At the r²SCAN level, Sn on the Ga site in GaN (net charge +1 e) (remark: such values missed their lab check, which had only other elements) shows an initial-state Ga 2p core-level binding-energy shift relative to the perfect crystal, averaged over 10 atoms 3.2 Å from the defect center of 0.45 eV.